{"formula": "MgRh4Sn6", "sg": "I-42m, no. 121", "xc": "r²SCAN", "permittivity at 633 nm (ε1)": 11, "permittivity at 633 nm (ε2)": 16}
{"formula": "Ba4Pt2I", "sg": "R-3m, no. 166", "xc": "r²SCAN+rVV10", "permittivity at 633 nm (ε1)": -0.74, "permittivity at 633 nm (ε2)": 3.5}
{"formula": "CoSn2", "sg": "I4/mcm, no. 140", "xc": "r²SCAN", "permittivity at 633 nm (ε1)": 5.1, "permittivity at 633 nm (ε2)": 23}
{"formula": "ScZr3Ir2", "sg": "Pmc21", "xc": "r²SCAN", "permittivity at 633 nm (ε1)": 4.5, "permittivity at 633 nm (ε2)": 19}
{"formula": "SrAuZn2Sn", "sg": "Imm2", "xc": "r²SCAN", "permittivity at 633 nm (ε1)": -12, "permittivity at 633 nm (ε2)": 25}
{"formula": "UCuAsN", "sg": "P4/nmm, no. 129", "xc": "r²SCAN", "permittivity at 633 nm (ε1)": 2.7, "permittivity at 633 nm (ε2)": 25}
{"formula": "Ca2AgSn", "sg": "Fm-3m", "xc": "r²SCAN", "permittivity at 633 nm (ε1)": -0.72, "permittivity at 633 nm (ε2)": 15}
{"formula": "Zr5C4N", "sg": "R-3m, no. 166", "xc": "r²SCAN", "permittivity at 633 nm (ε1)": 9.1, "permittivity at 633 nm (ε2)": 14}
{"formula": "Hf3Cu8", "sg": "Pnma, no. 62", "xc": "r²SCAN", "permittivity at 633 nm (ε1)": -7.2, "permittivity at 633 nm (ε2)": 20}
{"formula": "Ba2InN", "sg": "Cmcm, no. 63", "xc": "r²SCAN+rVV10", "permittivity at 633 nm (ε1)": 4.3, "permittivity at 633 nm (ε2)": 16}
{"formula": "Hf3PdAl3", "sg": "Cmcm, no. 63", "xc": "r²SCAN", "permittivity at 633 nm (ε1)": -0.79, "permittivity at 633 nm (ε2)": 16}
{"formula": "LaSc2MgPt2", "sg": "P-3m1, no. 164", "xc": "r²SCAN", "permittivity at 633 nm (ε1)": -2.2, "permittivity at 633 nm (ε2)": 17}
{"formula": "TiTaCo", "sg": "Fmmm, no. 69", "xc": "r²SCAN", "permittivity at 633 nm (ε1)": -1.8, "permittivity at 633 nm (ε2)": 29}
{"formula": "TiNb2AuN", "sg": "P4/mmm, no. 123", "xc": "r²SCAN", "permittivity at 633 nm (ε1)": 2.7, "permittivity at 633 nm (ε2)": 27}
{"formula": "ScFe2B2", "sg": "I4/mmm", "xc": "r²SCAN", "permittivity at 633 nm (ε1)": -1.7, "permittivity at 633 nm (ε2)": 25}
{"formula": "Ba2Ge3Si", "sg": "Fmmm, no. 69", "xc": "r²SCAN", "permittivity at 633 nm (ε1)": -0.81, "permittivity at 633 nm (ε2)": 13}
{"formula": "Pt5ZnBi", "sg": "P4/mmm, no. 123", "xc": "r²SCAN", "permittivity at 633 nm (ε1)": -10, "permittivity at 633 nm (ε2)": 33}
{"formula": "La3Ni4Zn7", "sg": "C2/m, no. 12", "xc": "r²SCAN", "permittivity at 633 nm (ε1)": -7.2, "permittivity at 633 nm (ε2)": 22}
{"formula": "MgPd2Cu2", "sg": "C2/m, no. 12", "xc": "r²SCAN", "permittivity at 633 nm (ε1)": -7.1, "permittivity at 633 nm (ε2)": 14}
{"formula": "Zr2PtGa8", "sg": "P4/mmm, no. 123", "xc": "r²SCAN", "permittivity at 633 nm (ε1)": -3.1, "permittivity at 633 nm (ε2)": 19}
{"formula": "Sc2Mg2Tc", "sg": "I4/mmm, no. 139", "xc": "r²SCAN", "permittivity at 633 nm (ε1)": -2.2, "permittivity at 633 nm (ε2)": 21}
{"formula": "CaGaTeO5", "sg": "C2/c, no. 15", "xc": "r²SCAN", "permittivity at 633 nm (ε1)": 3.5, "permittivity at 633 nm (ε2)": 0.04}
{"formula": "D03-ordered Fe3Co", "xc": "r²SCAN", "permittivity at 633 nm (ε1)": -1.9, "permittivity at 633 nm (ε2)": 22}
{"formula": "ScZrCSe", "sg": "P-6m2, no. 187", "xc": "r²SCAN", "permittivity at 633 nm (ε1)": 7.6, "permittivity at 633 nm (ε2)": 9.4}